Simulation summary

GeSiO4 (P21/c), (010) surface, 8.7 Å film by r2SCAN -> surface energy per unit area 1.2 J m-2
magnesium tin oxide (Mg2SnO4) (Pbam), (100)-oriented surface, 7.8 Å thick layer by PBE -> surface energy per unit area 1.5 J m-2
ordered Zr0.5Ti0.5S2(010) slab (P2_1/m), 3.7 Å thick layer by PET-OMat-S (machine-learned potential) -> surface energy per unit area 0.2 J m-2
MgS (P63mc), (10-10) surface, 7.0 Å film by MACE-MPA-0+D3(BJ) (machine-learned potential) -> surface energy per unit area 0.8 J m-2
yttrium aluminum nitride (YAl3N4) (C2/m), (100)-oriented surface, 9.9 Å thick layer by PBEsol (remark: doubtful: it includes the strain energy of another functional's geometry) -> surface energy per unit area 2.1 J m-2
SnGeTe2 (Cm), (010) surface, 10.7 Å film by revPBE -> surface energy per unit area 0.2 J m-2
ordered Sc0.6In0.4N(010) slab (Immm), 4.5 Å thick layer by PBEsol -> surface energy per unit area 1.1 J m-2
InAl2As3 (Imm2), (010) surface, 6.2 Å film by RPBE+D3 (remark: doubtful: it includes the strain energy of another functional's geometry) -> surface energy per unit area 0.9 J m-2
Cu-Sn compound CuSn4 (Ccce), (110)-oriented surface, 5.6 Å thick layer by PET-MAD-S 1.6 (machine-learned potential) (remark: doubtful) -> surface energy per unit area 0.4 J m-2
Au (Fm-3m), (311) surface, 3.7 Å film by PET-OMat-S (machine-learned potential) -> surface energy per unit area 0.9 J m-2 [measured: Au (fcc, Fm-3m): mean surface energy 1.4 J/m²]
lautite (CuAsS) (Pnma), (001) surface, 5.5 Å film by PBE -> surface energy per unit area 0.8 J m-2
tantalum gallium arsenide (TaGaAs) (C2), (001)-oriented surface, 4.5 Å thick layer by PBEsol -> surface energy per unit area 1.5 J m-2
NaSi2N3(110) slab (Cmc2_1), 9.5 Å thick layer by PET-MAD-S 1.6 (machine-learned potential) -> surface energy per unit area 1.6 J m-2
Al2NP (P3m1), (11-20) surface, 3.5 Å film by PET-OMAD-S (machine-learned potential) -> surface energy per unit area 0.5 J m-2
pyrite-type PdSe2(110) slab, 6.6 Å thick layer by PBE -> surface energy per unit area 0.5 J m-2
orthorhombic NiGe (Pnma), (100) surface, 10.6 Å film by WC (remark: doubtful: it includes the strain energy of another functional's geometry) -> surface energy per unit area 2.0 J m-2
ordered CaCl1.5Br0.5(11-20) slab (P-6m2), 7.1 Å thick layer by revPBE+D3(BJ) (remark: doubtful: it includes the strain energy of another functional's geometry) -> surface energy per unit area 0.2 J m-2
C2/c clinoferrosilite (FeSiO3), (001)-oriented surface, 9.9 Å thick layer by PBE -> surface energy per unit area 1.3 J m-2
BiSeI(010) slab (Pnma), 6.3 Å thick layer by PBEsol -> surface energy per unit area 0.4 J m-2
InAlO3 (R3c), (11-20) surface, 7.7 Å film by PBE (remark: doubtful: it includes the strain energy of another functional's geometry) -> surface energy per unit area 1.2 J m-2
Fe(001) slab (Fm-3m), 13.6 Å thick layer by PBE (remark: doubtful: it includes the strain energy of another functional's geometry) -> surface energy per unit area 1.8 J m-2 [measured: Fe (phase not stated): mean surface energy 2.08 J/m² (at the melting point)]
Ni-Zn-Sn compound NiZnSn2 (P-3m1), (10-10)-oriented surface, 14.4 Å thick layer by PBEsol -> surface energy per unit area 1.0 J m-2
CuAl3 (Pm-3m), (111) surface, 6.7 Å film by WC (remark: doubtful: it includes the strain energy of another functional's geometry) -> surface energy per unit area 0.9 J m-2
ordered NbAs0.5P0.5(010) slab (Imm2), 3.4 Å thick layer by PBE (remark: doubtful: it includes the strain energy of another functional's geometry) -> surface energy per unit area 1.8 J m-2
Si3C2Ge (Imm2), (100) surface, 9.6 Å film by RPBE+D3 (remark: doubtful: it includes the strain energy of another functional's geometry) -> surface energy per unit area 1.4 J m-2
titanium iridium oxide (TiIrO4) (Cmmm), (100)-oriented surface, 12.7 Å thick layer by r2SCAN+D3(BJ)-ATM -> surface energy per unit area 1.7 J m-2
Hg2PBr(11-20) slab (R3m), 4.3 Å thick layer by LDA -> surface energy per unit area 0.2 J m-2
Ta2NbC2Si(110) slab (I4mm), 8.7 Å thick layer by r2SCAN+rVV10 (remark: doubtful: it includes the strain energy of another functional's geometry) -> surface energy per unit area 2.0 J m-2
Pb4S2SeTe(11-20) slab (R3m), 8.8 Å thick layer by BLYP (remark: doubtful: it includes the strain energy of another functional's geometry) -> surface energy per unit area 0.2 J m-2
indium gallium zinc oxide (InGaZnO4) (R3m), (11-20)-oriented surface, 8.3 Å thick layer by PBEsol -> surface energy per unit area 1.1 J m-2
B1 VC(001) slab, 6.3 Å thick layer by PBE -> surface energy per unit area 1.2 J m-2 [measured: VC (Fm-3m): mean surface energy 1.35 J/m²]
Ag-Cu-Ni-Sn compound AgCuNiSn (F-43m), (110)-oriented surface, 4.4 Å thick layer by MACE-MPA-0 (machine-learned potential) -> surface energy per unit area 0.8 J m-2